At the PBEsol+SOC level, Ti₂Se₃ (space group R-3c) shows a density of states within about 0.2 eV of the Fermi level of 0.795 states/eV per atom.

At the HISS level, TiW₂RuN₂ (space group Imm2) shows a density of states within about 0.2 eV of the Fermi level of 0.149 states/eV per atom.

According to r²SCAN, Pt₇Ni₂ (space group P-31m) ((11-20)-plane biaxial strain: +2.4%, cell clamped out of plane) has a density of states within about 0.2 eV of the Fermi level of 0.877 states/eV per atom, a spin polarisation near the Fermi level of -24.67 %, a largest spin moment on one atom of 1.270 μB, an energy relative to the unstrained cell of 26.43 meV/atom and a mean in-plane stress, positive in tension of 11.25 GPa.

At the TM level, A15 Ta3Au (space group Pm-3n) shows a density of states within about 0.2 eV of the Fermi level of 1.472 states/eV per atom.

At the LDA (VWN) level, YMo2Al4 (space group I4/mmm) shows a density of states within about 0.2 eV of the Fermi level of 0.510 states/eV per atom.

At the OFR2 level, Mn₂OsSi (space group Pmmm) (biaxially strained by -1.2% in the (100) plane) (remark: doubtful) shows a density of states within about 0.2 eV of the Fermi level of 0.486 states/eV per atom, a mean Fermi velocity of 2.674 10⁵ m/s, a spin polarisation near the Fermi level of 91.19 %, a largest spin moment on one atom of 2.805 μB, an energy relative to the unstrained cell of 4.597 meV/atom and a mean in-plane stress, positive in tension of -4.785 GPa.

At the PBEsol level, Lu₃C₂ (space group P-3m1) shows a density of states within about 0.2 eV of the Fermi level of 0.556 states/eV per atom, a shear modulus (Hill average) of 35.87 GPa, a Young's modulus (Hill average) of 90.25 GPa, an elastic constant C11 of 188.9 GPa, an elastic constant C12 of 47.85 GPa and an elastic constant C13 of 16.10 GPa.

According to r²SCAN, Sn₂CuIn (space group P4/mmm) (keeping the Ag₂CuIn lattice) has a density of states within about 0.2 eV of the Fermi level of 0.351 states/eV per atom, a Drude plasma energy (mean over directions) of 11.14 eV, a Drude plasma energy (in the basal plane) of 11.32 eV, a Drude plasma energy (along c) of 10.77 eV, a resistivity times mean free path, ρλ (mean over directions) of 6.196 10⁻¹⁶ Ω m² and a resistivity times mean free path, ρλ (in the basal plane) of 6.008 10⁻¹⁶ Ω m².

According to OFR2, RuPt (space group P-6m2) has a density of states within about 0.2 eV of the Fermi level of 1.367 states/eV per atom, a mean Fermi velocity of 3.641 10⁵ m/s, a Drude plasma energy (mean over directions) of 6.707 eV, a Drude plasma energy (in the basal plane) of 6.790 eV, a Drude plasma energy (along c) of 6.539 eV and a resistivity times mean free path, ρλ (mean over directions) of 5.221 10⁻¹⁶ Ω m².

According to r2SCAN-L, A15 Nb3Sn (space group Pm-3n) has a density of states within about 0.2 eV of the Fermi level of 1.461 states/eV per atom.

According to PBEsol, D022 NbPd₃ (+3.6% shear deformation between [110] and [001]) has a density of states within about 0.2 eV of the Fermi level of 0.465 states/eV per atom, a mean Fermi velocity of 4.574 10⁵ m/s, an energy relative to the unstrained cell of 7.417 meV/atom and a shear stress of 4.420 GPa.

According to PBEsol, Nb₄B₂SnAs (space group P-6m2) has a density of states within about 0.2 eV of the Fermi level of 0.395 states/eV per atom, a shear modulus (Hill average) of 108.3 GPa, a Young's modulus (Hill average) of 271.2 GPa, an elastic constant C11 of 288.9 GPa, an elastic constant C12 of 107.5 GPa and an elastic constant C13 of 136.4 GPa.

At the r²SCAN level, Ag4Zn2Ge (space group Cmmm) shows a density of states within about 0.2 eV of the Fermi level of 0.162 states/eV per atom.

At the HSE06 level, Hf3Pt2Au (space group P4/mmm) shows a density of states within about 0.2 eV of the Fermi level of 0.625 states/eV per atom.

According to PBEsol, NiAgAl (space group Cmcm) (keeping the NiCuAl lattice) has a density of states within about 0.2 eV of the Fermi level of 0.267 states/eV per atom.

According to optB86b-vdW, ordered Ba₂Zn₀.₅Cd₀.₅ (space group Cmmm) (biaxially strained by -4.5% in the (001) plane) has a density of states within about 0.2 eV of the Fermi level of 1.064 states/eV per atom.